r2SCAN+rVV10 gives potassium arsenide (K3As2) in P21 a density of 2.36 g/cm³, a cohesive energy of 2.21 eV/atom and a states at Fermi level of 0.184 per eV per atom.